Computed values

Crystal	Space group	Case	Theory	Remark	Result
zircon-type ZrSiO4	-	H interstitial defect (H_i), under the most favourable growth conditions for the dopant, Δμ_H = -0.71 eV relative to the elemental phase	r2SCAN with HSE06 band edges	a lower state may be missing; not checked against measurements	formation energy (charge +1, Fermi level at VBM) -1.91 eV; formation energy (charge -1, Fermi level at VBM) 7.35 eV; formation energy with the Fermi level at midgap 1.31 eV
monoclinic ZrO2	P2_1/c, No. 14	defect pair of a F interstitial defect and a H interstitial defect (F_i–H_i), q = 0	r²SCAN	-	QTAIM charge of a single O atom 3.0 Å away from the defect centre -1.29 e; mean Bader charge on 2 O atoms at 3.1 Å from the defect centre -1.29 e; QTAIM charge of a single O atom 3.5 Å away from the defect centre -1.35 e; QTAIM charge of a single O atom 3.6 Å away from the defect centre -1.37 e; QTAIM charge of a single Zr atom 3.7 Å away from the defect centre 2.68 e; QTAIM charge of a single Zr atom 4.0 Å away from the defect centre 2.65 e
(101) face of alpha-cristobalite SiO2 carrying 4.9 hydroxyls per square nanometre as single silanols	-	Hf atom (in Br2H2HfN; bonded to N and 2 Br, and to 2 O of the surface) of the adsorbed product of the step O-HfBr3* + NH3 → O-HfBr2(NH2)* + HBr (earlier: HfBr4 binds at O-H and loses Br as HBr), 0.61 nm⁻² coverage	HSE06 ΔSCF on r2SCAN+rVV10 geometries	not checked against measurements; the product may have lower forms; less sure for a transition metal in a compound	shift in Hf 4f7/2 core ionisation energy relative to hafnium attached to 4 Br in HfBr4 gas -0.98 eV
a-In–Ga–Zn–O with cation ratio In:Ga:Zn = 1:1:2	-	O atom (bonded to 2 Ga and 1 Zn; 2.65 Å from the defect) at an O vacancy (charge +2; the missing O was bonded to 2 Ga and 1 Zn; nearest metals Zn at 1.9 Å, Ga at 2.2 Å, Zn at 2.5 Å, Zn at 2.6 Å and Ga at 2.9 Å)	r²SCAN	not checked against measurements; a learned potential made the glass; includes a lasting rearrangement of the glass; without the cell's charged background, about 0.2 eV higher per unit of positive charge; with the core hole its sign may differ	O 1s XPS binding energy shift (initial-state approximation) referenced to the mean of all O sites in the defect-free film 0.46 eV; change in the atom's initial-state O 1s binding energy on introducing the defect 0.15 eV
MoOI2 adsorbed on the Mo(321) surface	-	-	optB88-vdW//rev-vdW-DF2	the same calculation in rev-vdW-DF2 missed its lab check; a bond is so stretched that an adsorbate may be little more than its pieces; some starts fell apart, so it may be short-lived	adsorption energy E_ads (negative = bound) -7.25 eV; ΔE_form (ref. Mo(s), HI(g), H2O(g), H2(g)) -6.59 eV
SiCl4 adsorbed on the Rh(111) surface	-	-	detailed balance with unit sticking on optB88-vdW//rev-vdW-DF2	the same calculation in rev-vdW-DF2 missed its lab check on binding energies	lg(k_des/s⁻¹) at T = 200 °C 9.2; lg(k_des/s⁻¹) at T = 300 °C 10.2; lg(k_des/s⁻¹) at T = 400 °C 10.9
m-HfO2	-	C interstitial defect (C_i), μ_tot(q = -1) = 1 μB, μ_tot(q = -2) = 0 μB, q = -1 in a metastable atomic configuration	HSE	one charge is never the lowest (negative U); the host also self-traps holes; from an extrapolated curve; such barriers missed their lab check, and real ones can be far lower	classical hole capture barrier at charge -2 from the configuration coordinate diagram 1.39 eV
hexagonal BN	-	substitutional C impurity at the N site (C_N), at the measured lattice, charge 0, spin 1/2, about D3h symmetry, nucleus: N with 3 B at 1.44 to 1.45 Å, 4.35 Å from the atom with the most spin, mean of 3 alike	r2SCAN on HSE06 geometries	in a test radical the isotropic part was over 25% off the all-electron value	isotropic part of the nitrogen-14 hyperfine tensor 0.60 MHz; ¹⁴N anisotropic hyperfine constant b (A∥ = a + 2b) 0.44 MHz
bilayer of a-Al2O3 on top of a-In3GaZn2O8	-	mean line of the regular Ga atoms inside the amorphous In3GaZn2O8 in a stack	PBEsol ΔSCF on HSE06 geometries	one small model of the interface	Ga 2p binding energy relative to gas-phase GaCl3 (solid referenced to the valence band maximum of amorphous In3GaZn2O8, gas to the vacuum level) -9.94 eV
InGaZnO4 quenched into the amorphous state at 270 K ps⁻¹	-	Zn atom (bonded to 4 O; 3.67 Å from the defect) at an O vacancy holding one H (charge -1; as H on metal; the missing O was bonded to 1 In, 1 Ga and 1 Zn; nearest metals Zn at 1.5 Å, Ga at 2.0 Å, In at 2.8 Å, In at 3.2 Å and Ga at 3.3 Å)	HSE06 on r2SCAN geometries	such values missed their lab check; a learned potential made the glass; it may ionize in a larger cell; metals trap two of the electrons, and in HSE06 such forms are almost never as stable as charge +1; the sign means little, as η is near 1	⁶⁷Zn NQCC (C_Q) -17.1 MHz
4H-SiC	-	diffusion of Si-site Te via Si vacancies, path: the lowest for long-range travel within one plane, charge +1	r²SCAN	a rival form or path lies close; not checked against measurements	pressure derivative of the migration barrier, dE_m/dP 11.6 Å³
amorphous Mo30Si45N25	-	melt-quenched, atoms at rest	r2SCAN + Kubo-Greenwood on PBEsol geometries	this method missed its lab check on glasses; the true value may be far higher, owing to localization; such Si-rich glasses come out far too low; a learned potential made the glass	ρ_0 477 μΩ-cm
gaseous Ta(O)H	-	name: hydridooxotantalum	binary-encounter-Bethe (BEB) theory on Hartree-Fock orbitals with an ωB97M-V threshold	not checked against measurements; Hartree-Fock's electronic state may differ from DFT's; a ground state's spin is unsure	k_ion (Maxwellian electrons, k_BT = 2 eV) 4.5e-16 m³/s; k_ion (Maxwellian electrons, k_BT = 3 eV) 2.7e-15 m³/s; k_ion (Maxwellian electrons, k_BT = 5 eV) 1.4e-14 m³/s; k_ion (Maxwellian electrons, k_BT = 10 eV) 5.8e-14 m³/s
CCOH adsorbed on the Ru(0001) surface	-	-	r2SCAN+rVV10//rev-vdW-DF2	the same calculation in rev-vdW-DF2 missed its lab check	ΔE_f (vs. CH4(g), H2O(g), H2(g)) 2.69 eV
TiO2 (anatase, 8 f.u.) with La on 1 of the Ti sites and 1 Li in interstitial positions	-	lowest-energy configuration found, zero stress, space group P1, axes of the ideal anatase cell with a ≤ b	PBEsol on r2SCAN+rVV10 geometries	this method missed its lab check	a-axis high-frequency permittivity ε_∞ 5.87; electronic dielectric constant ε_∞ along b 5.82; ε_∞ along c 5.49
gaseous SiClBr2⁺	-	singlet, cation of: dibromochlorosilyl radical	ωB97X-D3(BJ)	-	energy of zero-point vibrations 0.136 eV
Al in place of one Ru atom in the top plane of the Al/Ru-terminated RuAl(110) surface	-	-	BEEF-vdW on rescaled rev-vdW-DF2 geometries	the same calculation in rev-vdW-DF2 missed its lab check on pure metals	substitution energy of Al for Ru relative to bulk Al and bulk Ru -0.78 eV; segregation energy E_seg with respect to the same type of site at a depth of 4.2 Å (negative if this site is favoured) -1.07 eV
NiCl on a NiSi(010) surface terminated by both Ni and Si atoms (indexed with b < a < c)	-	-	optB88-vdW//rev-vdW-DF2	the same calculation in rev-vdW-DF2 missed its lab check	formation energy with Ni(s), HCl(g) and H2(g) as reference states -1.61 eV
a-Ga2O3	-	O atom (neighbours Ga at 1.83 Å (which has 4 O), Ga at 1.92 Å (5 O), Ga at 1.93 Å (4 O)), melt-quench model no. 2, without defects, 1 eV smearing, energy calibration from the experimental ZnO peak position	r2SCAN with a full core hole	not checked against measurements; a learned potential made the glass	maximum cross-section σ_max of the 1st of 4 O K-edge absorption peaks 1.23 Mb; X-ray absorption cross-section σ at the 2nd of 4 O K-edge peaks 0.88 Mb; oxygen K-edge X-ray absorption cross section at peak 3 of 4 1.05 Mb; O K-edge NEXAFS peak height (absolute cross section, 4th of 4 peaks) 0.53 Mb
the gas-phase dissociative electron attachment e⁻ + Zr(vinyl)Cl3 → Zr(vinyl)Cl2 + Cl⁻	-	-	PBE0-D3(BJ)//ωB97X-D3(BJ)	not checked against measurements	thermochemical onset at 0 K 1.34 eV
the aqueous cleavage of the Si-O bond of SiF3-OSiH3 (a cluster model of SiO2) by water (helped by NH3)	-	3 further explicit waters, etchant at 1 mol/L, associative path	B3LYP-D4/C-PCM	this method missed its lab check	rise in G at 25 °C evaluated between the same two points as the ωB97M-V barrier 62.8 kJ/mol
gaseous Mo(SiH3O)2Cl2	-	-	ωB97X-D3(BJ)	-	total dipole moment 1.97 D
w-Al0.67Sc0.33N:Ga with Ga at 50% of cation sites	-	zero stress, one Ga24Sc16Al8N48 special quasirandom structure (SQS), single-domain	HSE	not checked against measurements	33 component of the piezoelectric stress tensor e 1.81 C/m2; 31 component of the piezoelectric stress tensor e -0.57 C/m2; 15 component of the piezoelectric stress tensor e -0.25 C/m2; effective thin-film piezoelectric coefficient e31,f -1.53 C/m2
bare AlN(10-10) surface	-	surface Al atom (bonded to 3 N, and to Cl of the adsorbate; level with the adsorbate-free surface's top heavy atom) beside reacted MoO2Cl2 (split into ClMoO2 (on Al and N) and Cl (on Al)), 1.08 nm⁻² coverage	HSE06 ΔSCF on r2SCAN+rVV10 geometries	its lab check passed, but had no case like this; other products may be lower	Al 2p3/2 binding energy shift relative to the substrate peak 0.77 eV
reaction Ti(N(CH3)2)4(g) + 2 SiH3CH3(g) → TiSi2(s) + 4 CH3NCH2(g) + 4 H2(g) + 2 CH4(g)	-	-	r2SCAN+rVV10//rev-vdW-DF2	this method missed its lab check, putting depositions too far uphill	reaction energy without zero-point or thermal corrections 4.73 eV; Gibbs reaction energy at 200 °C, all gases at 1 bar each -0.17 eV; Gibbs reaction energy at 300 °C, all gases at 1 bar each -1.05 eV; Gibbs reaction energy at 400 °C, all gases at 1 bar each -1.94 eV
Si3N4	P6_3/m, No. 176	β-Si3N4 structure, uniaxial strain perpendicular to (10-10), in-plane lattice parameters fixed	RPBE	-	tensile stress (true) at 18% extension 49.3 GPa; tensile stress (true) at 18.4% extension 49.3 GPa; tensile stress (true) at 18.8% extension 49.3 GPa; tensile stress (true) at 19.1% extension 48.6 GPa; tensile stress (true) at 19.5% extension 44.3 GPa
gas-phase reaction Al(N(CH3)2)2F → AlH(N(CH3)2)F + CH3NCH2	-	-	PBE0-D3(BJ)	-	absolute value of the TS imaginary frequency 555 cm-1; d_TS(C-H), breaking bond 1.744 Å; d_TS(Al-N), breaking bond 1.957 Å; Al···H distance in the TS geometry (bond making) 1.71 Å
Si(100)-(2×1):H with one H per dimer atom	-	butanethiol adsorbed, simulation cell cross-section 1.18 nm²	rev-vdW-DF2//r2SCAN+rVV10	not checked against measurements	molecular adsorption energy, E(surface + molecule) − E(surface) − E(molecule) -0.38 eV
gas-phase dissociation TaCl5(NHMe2) → TaCl4(NHMe2) + Cl	-	-	r2SCAN-D4//ωB97X-D3(BJ)	not checked against measurements	bond strength (BDE, 0 K) 3.86 eV
C	Fd-3m	interstitial Cl, in the lowest form on its migration path	HSE	the same calculation in r2SCAN missed its lab check	min eig(P_ij), elastic dipole tensor, q = +1, E_F − E_VBM = 0 (positive for expansion) 24.4 eV; middle principal elastic dipole moment at charge +1, Fermi level at VBM (sign convention: positive expands the crystal) 35.2 eV; highest principal component of the elastic dipole tensor, P_max (charge state +1, Fermi level at the valence band maximum, positive for expansion of the host) 96.6 eV
Si–Ge bond oxidation by aqueous HO2⁻ in the Si(OSiH3)(GeH3)2-GeH3 cluster model of native-oxide-covered SiGe	-	3 extra explicit H2O, [etchant] = 1 M, multistep oxidation pathway	ωB97M-V/C-PCM//B3LYP-D4	this method missed its lab check; rough, as its top isn't a saddle; ωB97M-V's barriers for Ge and SiGe are far above those from measured etch rates	effective activation Gibbs energy at 25 °C (maximum rise above the lowest preceding minimum, reactants included) 36.3 kJ/mol; common logarithm of the transition-state theory (TST) rate per bond per second in 1 molar etchant at 25 °C 6.4
Ca5Pt3 intermetallic	I4/mcm, No. 140	r2SCAN-relaxed structure	r2SCAN + SOC	-	a-axis ρ₀λ figure of merit in the constant-mean-free-path approximation 42.0 ×10⁻¹⁶ Ω m²; ρ₀λ product along c (constant mean free path approximation) 30.2 ×10⁻¹⁶ Ω m²; ρλ (constant λ, from direction-averaged σ) 37.2 ×10⁻¹⁶ Ω m²